At the r²SCAN level, Li6Si in R-3m, #166 shows a formation enthalpy of -0.16 eV per atom.
At the r²SCAN level, InIrF6 in R-3, #148 shows a formation enthalpy of -2.14 eV per atom.
At the r²SCAN level, Nb4MnRu in Pmmn, #59 shows a formation enthalpy of -0.10 eV per atom.
At the r2SCAN+D3(BJ) level, C3H9ClSn in P2_1/m, #11 shows a formation enthalpy of -0.26 eV per atom.
At the r²SCAN level, RbZnInCl6 in P312, #149 shows a formation enthalpy of -1.60 eV per atom.
According to r2SCAN+rVV10, cubic antiperovskite Ca3SnO (remark: doubtful: it includes the strain energy of another functional's geometry) has a formation enthalpy of -1.84 eV per atom.
According to MACE-MPA-0 (machine-learned potential), PtZrMoSe6 in P3m1, #156 (remark: doubtful: it includes the strain energy of another functional's geometry) has a formation enthalpy of -0.66 eV per atom.
At the r²SCAN level, Fe5CoNi in R3m, #160 (remark: doubtful: it includes the strain energy of another functional's geometry) shows a formation enthalpy of 0.23 eV per atom.
According to r²SCAN, Au7Ni in I4/mmm has a formation enthalpy of 0.05 eV per atom.
According to SevenNet-0+D3(BJ) (machine-learned potential), WMoSe4 in Pm has a formation enthalpy of -0.70 eV per atom.
According to GGA-PBEsol, MgCoNi2B in P4/mmm, #123 has a formation enthalpy of -0.23 eV per atom.
At the GGA-PBEsol level, Ca2Rh in I4/mcm, #140 shows a formation enthalpy of -0.30 eV per atom.
At the LAK level, stibivanite-2M (Sb2VO5) (ferromagnetic configuration) (remark: doubtful: it includes the strain energy of another functional's geometry) shows a formation enthalpy of -2.02 eV per atom.
According to GGA-PBEsol, Ga4GeSb2Te in Cm, #8 has a formation enthalpy of -0.11 eV per atom.
According to HSE, Mo3IrN in Pm-3m, #221 (remark: doubtful: it includes the strain energy of another functional's geometry) has a formation enthalpy of -0.21 eV per atom.
At the HSE level, Zr2Ti2Hg in Cmmm shows a formation enthalpy of -0.03 eV per atom.
At the WC level, Ru5Co3PtNi in P4mm, #99 (remark: doubtful: it includes the strain energy of another functional's geometry) shows a formation enthalpy of 0.14 eV per atom.
At the N12 level, Ni6Au2Sn4BiSb in P1, #1 (remark: doubtful: it includes the strain energy of another functional's geometry) shows a formation enthalpy of -0.25 eV per atom.
At the GAM level, BaSrCrNbO6 in F-43m, #216 (ferromagnetic configuration) shows a formation enthalpy of -2.33 eV per atom.
At the r²SCAN level, BaCr2O5 in Pmmn, #59 shows a formation enthalpy of -2.43 eV per atom.
At the PET-OMat-S (machine-learned potential) level, Co2CuAl in P4/mmm, #123 shows a formation enthalpy of -0.16 eV per atom.
According to HSE, TiPtGe in P4/nmm, #129 (remark: doubtful: it includes the strain energy of another functional's geometry) has a formation enthalpy of -0.66 eV per atom.
At the PET-OMat-S (machine-learned potential) level, Tm2PdPtAs2 in P-4m2 shows a formation enthalpy of -1.11 eV per atom.
According to rSCAN, SnPbSi6C4Ge4 in Amm2 (remark: doubtful: it includes the strain energy of another functional's geometry) has a formation enthalpy of 0.37 eV per atom.